With r²SCAN+rVV10, we obtain for the reaction N-H* + HfCp(NMe2)3 → N-Hf(C5H5)(NMe2)2* + HNMe2 (HfCp(NMe2)3 = (cyclopentadienyl)tris(dimethylamido)hafnium) at a full inhibitor layer of butyltrihydroxysilane (bound by Si(nBu)(OH)3 + NH2* → SiC4H11O3* + NH3; 3.4 per nm²), less one molecule per cell, on amorphous Si3N4 with 4.3 NH2 and 4.3 NH per nm² (1.16 nm² cell) (remark: an unconfirmed saddle; one patch of a glass that a learned potential made; the reference layer relaxed to a lower form; the slab has a lower form) a reacting H-N distance at the transition state (shorter of two) of 1.05 Å, a reacting H-N distance at the transition state (longer of two) of 1.88 Å, a reacting Hf-N distance at the transition state (shorter of two) of 2.25 Å and a reacting Hf-N distance at the transition state (longer of two) of 2.95 Å. Calculations on the reaction O-H* + Mo(NMe2)4 → O-Mo(NMe2)3* + HNMe2 (Mo(NMe2)4 = tetrakis(dimethylamido)molybdenum) at a full inhibitor layer of bis(dimethylamino)dimethylsilane (bound by SiMe2(NMe2)2 + H* → SiC4H12N* + C2H7N; 1.8 per nm²), less one molecule per cell, on a-Al₂O₃ with an OH site density of 7.2 sites/nm² (1.11 nm² supercell) with r²SCAN+rVV10 (remark: an unconfirmed saddle; one patch of a glass that a learned potential made; the slab has a lower form) yield a reacting H-N distance at the transition state of 1.54 Å, a reacting Mo-O distance at the transition state of 2.50 Å, a reacting O-H distance at the transition state (shortest of 3) of 1.05 Å, a reacting O-H distance at the transition state (longest of 3) of 1.42 Å and a reacting Mo-N distance at the transition state of 2.09 Å. Calculations on the reaction O-H* + Hf(NMe2)4 → O-Hf(NMe2)3* + HNMe2 (Hf(NMe2)4 = tetrakis(dimethylamido)hafnium) at a full inhibitor layer of aniline (bound by aniline + OH* → C6H6N* + H2O; 4.3 per nm²) on a-InGaZnO₄ with an OH site density of 6.9 sites/nm² (1.16 nm² supercell) with r²SCAN+rVV10 (remark: may be too low, as electrons probably enter the slab's coarsely sampled conduction band; one patch of a glass that a learned potential made; the slab has a lower form) yield a reacting H-N distance at the transition state of 1.33 Å, a reacting Hf-O distance at the transition state of 2.14 Å, a reacting O-H distance at the transition state of 1.18 Å and a reacting Hf-N distance at the transition state of 2.39 Å. With r²SCAN+rVV10, we obtain for the reaction O-H* + Mo(NtBu)2(NMe2)2 → O-Mo(NtBu)2(NMe2)* + HNMe2 (Mo(NtBu)2(NMe2)2 = bis(tert-butylimido)bis(dimethylamido)molybdenum) at a full inhibitor layer of (dimethylamino)trimethylsilane (bound by SiMe3(NMe2) + H* → SiC3H9* + C2H7N; 2.8 per nm²), less one molecule per cell, on a-SiO₂ with an OH site density of 4.1 sites/nm² (1.45 nm² supercell) (remark: one patch of a glass that a learned potential made; the slab has a lower form) a reacting H-N distance at the transition state of 1.06 Å, a reacting Mo-O distance at the transition state of 3.01 Å, a reacting O-H distance at the transition state of 1.59 Å and a reacting Mo-N distance at the transition state of 2.20 Å. With r²SCAN+rVV10, we obtain for the reaction O-H* + Hf(NMe2)4 → O-Hf(NMe2)3* + HNMe2 (Hf(NMe2)4 = tetrakis(dimethylamido)hafnium) at a full inhibitor layer of aniline (bound by aniline + OH* → C6H6N* + H2O; 4.2 per nm²) on amorphous HfO2 with 6.7 OH per nm² (1.19 nm² cell) (remark: a surface atom is drawn up, over an unknown barrier; an unconfirmed saddle; one patch of a glass that a learned potential made) a reacting H-N distance at the transition state of 1.64 Å, a reacting Hf-O distance at the transition state of 2.65 Å, a reacting O-H distance at the transition state of 1.05 Å and a reacting Hf-N distance at the transition state of 2.18 Å.